Simulation summary

Fe₂NiB (space group Pnma), (1 0 0) surface plane, 7.9 Å film / LDA (remark: doubtful: it includes the strain energy of another functional's geometry) / surface energy σ 3.90 J m⁻²
NiAl₁₂ (space group Im-3), (0 0 1) surface plane, 7.5 Å film / HSE06 (remark: doubtful: it includes the strain energy of another functional's geometry) / surface energy σ 0.95 J m⁻²
Pd₈Ga₂Ge (space group Immm), (0 0 1) surface plane, 11.4 Å film / HSE06 (remark: doubtful: it includes the strain energy of another functional's geometry) / surface energy σ 1.45 J m⁻²
Ba₂N₂At (space group C2/c), (0 1 0) surface plane, 4.4 Å film / PBEsol / surface energy σ 0.44 J m⁻²
La₃Pt₂NiIn₃ (space group P-62m), (10-10) surface plane, 13.1 Å film / HISS (remark: doubtful: it includes the strain energy of another functional's geometry) / surface energy σ 1.21 J m⁻²
Ni₃Si₄ (space group R-3m), (11-20) surface plane, 9.0 Å film / HSE06 (remark: doubtful: it includes the strain energy of another functional's geometry) / surface energy σ 1.71 J m⁻²
WTi₂O₆ (space group P-31m), (10-10) surface plane, 17.2 Å film / PET-OMat-S (machine-learned potential) / surface energy σ 1.39 J m⁻²
HfGeO₄ (space group Cmmm), (0 1 0) surface plane, 13.3 Å film / MACE-MPA-0 (machine-learned potential) / surface energy σ 0.95 J m⁻²